First-principles data

Calculations on Ti_Nb (site 2 of 2) in LaYNb₂O₈ (C2) (1/4 substitution) with r2SCAN yield a total magnetic moment per cell of 1 μB and a largest atomic spin magnetic moment of 0.152 μB.
With PBEsol, we obtain for neutral Nᵢ in aluminum nitride (Fm3̄m) (32-atom supercell) a total magnetic moment per cell of 1 μB and a largest atomic spin magnetic moment of 0.261 μB.
Calculations on Zr_Lu in LuYAl₂O₆ (Imm2) (1/4 substitution) with PBEsol yield a total magnetic moment per cell of 0.999 μB and a largest atomic spin magnetic moment of 0.594 μB.
Calculations on C_P in Y₂PF₃ (Cmmm) (1/4 substitution) with optB88-vdW yield a total magnetic moment per cell of 0.999 μB and a largest atomic spin magnetic moment of 0.342 μB.
With PBE, we obtain for neutral Va_Al in a sheet of Al₂BN₃ (24-atom supercell) a total magnetic moment per cell of 3 μB and a largest atomic spin magnetic moment of 0.929 μB.
With PBE, we obtain for neutral Va_Ge in zinc-blende Si₀.₅Ge₀.₅ (54-atom supercell) (remark: doubtful) a total magnetic moment per cell of 0.249 μB and a largest atomic spin magnetic moment of 0.015 μB.
With HSE06, we obtain for a neutral H interstitial in NaSbSSe (R3m) (28-atom cell) (remark: doubtful) a total magnetic moment per cell of 1 μB.
With PBE, we obtain for N_O (next to 1 Ti) in TiV₂MoO₁₀ (P4) (1/20 substitution) a total magnetic moment per cell of 0.999 μB and a largest atomic spin magnetic moment of 0.585 μB.